At the HSE06 ΔSCF on r2SCAN+rVV10 geometries level, a surface As atom (bonded to 3 In, and to Zn of the adsorbate; 0.3 Å below the adsorbate-free surface's top heavy atom) beside the adsorbed product of the step ZnEt2 → ZnEt* + Et* on bare InAs(110) (coverage 0.64 per nm²) (remark: its lab check passed, but had no case like this; its calibration, in a metal, may not carry over; the product may have lower forms) shows a core-level As 3d5/2 binding energy (from the vacuum level of the adsorbate-free surface, calibrated to one measured line) of 45.51 eV.
According to HSE06 ΔSCF on r2SCAN+rVV10 geometries, a surface As atom (bonded to 2 Ga, and to O of the adsorbate; 0.1 Å above the adsorbate-free surface's top heavy atom) beside reacted H2O2 (split into H2O (on Ga) and O (on As and Ga)) on bare (110) face of GaAs (at a coverage of 0.74/nm²) (remark: its lab check passed, but had no case like this; its calibration, in a metal, may not carry over; other products may be lower) has a core-level As 3d5/2 binding energy (from the vacuum level of the adsorbate-free surface, calibrated to one measured line) of 46.26 eV.